Calculated properties

compound  space group  case  method  remark  result
4H-SiC  P63mc  vanadium (V, which isn't a vacancy) on Si's site next to a vacancy of Si, 4H polytype, charge -1, spin 1, on the hexagonal site of Si and the quasi-cubic site of Si, about Cs symmetry, nucleus: C with 3 Si at 1.83 Å, 3.33 Å from the atom with the most spin, mean of 2 alike  r2SCAN on HSE06 geometries  -  spin density integrated over the atom's Voronoi cell 0.501 electrons
B- and P-doped silica glass with B:P:Si = 3:2:14 (simulated as Si28B6P4O75)  -  reaction P-O + H2S → P-SH + H-O of one molecule with one P-O bond, at one 1.57 Å bond picked for a low transition state and for a low product, with the attacked P bonded to 4 O, and the leaving O to 1 P and 1 Si at an angle of 151° to the bond  PBE0-D3(BJ) on r2SCAN+rVV10 geometries  the glass is a bond-switching model; the highest of 2 saddles; a higher saddle may lie on the way  calculated Γ-point band gap of the cell at the transition state 6.86 eV
gallium dangling bond back-bonded to three nitrogen atoms near the interface of SiO2 on polar GaN faces  -  0.7 Å into the GaN from interface 1, the Ga face, (0001), of GaN against SiO2, total charge 0, reaction: Ga-Cl + H2O → Ga-OH + HCl  r2SCAN + transition-state theory with a kT/h prefactor  one path at one site in one model; not checked against measurements  common logarithm of the forward rate coefficient in s⁻¹, with zero-point correction, at 125 °C -11.3; common logarithm of the forward rate coefficient in s⁻¹, with zero-point correction, at 400 °C -1.2; log10 of the reverse-reaction rate per second with zero-point vibrational energy correction, 125 °C 8.1; log10 of the reverse-reaction rate per second with zero-point vibrational energy correction, 400 °C 10.3
HfO2, tetragonal, S.G. P42/nmc, cation sites 6.25% Y and 6.25% P  -  stress-free, one quasi-random Hf28Y2P2O64 cell  PBEsol  the same calculation in r2SCAN+rVV10 missed its lab check; the tetragonal cell is distorted, and is tetragonal only on average  energy difference from the polar Pca2_1 phase, E − E(Pca2_1) -86.6 meV per formula unit
bare Ir(111)  -  band of the antisymmetric N-C stretch of CH3 bonded to N (the highest in wavenumber of 3 such; one mode per cell) at the reacting site after the step Ti(NMe2)4 → Ti(NMe2)3* + NMe2*, 1.0 nm² cell  rev-vdW-DF2  not checked against measurements; the product may have lower forms  surface-normal component of the infrared intensity per cell 2.2 km/mol
amorphous Ga-Zn oxide (Ga:Zn = 2:1)  -  O atom (bonded to 2 Ga and 1 Zn; 3.66 Å from the defect) at interstitial H (charge -1; as H on metal; nearest metals Zn at 1.6 Å, Zn at 1.7 Å, Zn at 2.8 Å, Ga at 3.0 Å and Zn at 3.1 Å)  LAK on r2SCAN geometries  such values missed their lab check; a learned potential made the glass; usually not the lowest form at this charge  nuclear quadrupole coupling constant C_Q of ¹⁷O 5.23 MHz
α-Al2O3  -  substitutional Mg impurity at the Al site neighboring a substitutional Zn impurity at the Al site, charge -1, spin 1/2, about C1 symmetry, nucleus: O with 3 Al at 1.83 to 1.94 Å and 1 Zn at 1.92 Å, 3.92 Å from the atom with the most spin  r2SCAN on HSE06 geometries  HSE06, which gave the structure, may spread the hole too far; in a test radical the isotropic part was over 25% off the all-electron value  ¹⁷O A_iso -22.6 MHz; anisotropic part b of the ¹⁷O hyperfine interaction (A∥ = a_iso + 2b) -15.9 MHz
amorphous Ga2O3  -  O atom (neighbours Ga at 1.88 Å (which has 4 O), Ga at 1.93 Å (4 O), Ga at 1.94 Å (5 O); 2.36 Å from the defect) at an O vacancy (charge 0; the missing O was bonded to 3 Ga; nearest metals Ga at 1.5 Å, Ga at 1.6 Å, Ga at 2.1 Å, Ga at 3.2 Å and Ga at 3.4 Å), 1 eV broadening, energy scale calibrated to ZnO's measured peak  r2SCAN with half a core hole  such values missed their lab check; a learned potential made the glass  E_onset (O K-edge, σ = 0.25 Mb) 531.93 eV; O K-edge XAS centroid (528–548 eV) 539.11 eV; energy position of peak 1 of 4 in the O K-edge X-ray absorption near-edge structure 534.9 eV; energy of the 2nd of 4 maxima in the oxygen K-edge X-ray absorption spectrum 536.3 eV; E_peak (O K-edge absorption, peak 3 of 4) 537.8 eV; O K-edge XANES peak energy (peak 4 of 4) 540.1 eV